Simulation summary

compound	system	method	remark	(+2/0) charge transition level below the conduction band minimum, between the most stable site of each charge state [eV]
an O vacancy in amorphous InGaZnO4 of low density (5.24 g/cm³)	168-atom sample no. 3	HSE06 (relaxed in HSE06)	a learned potential made the glass; not checked against measurements; the RPA puts such levels lower in energy; corrected for the glass's own relaxation	-0.09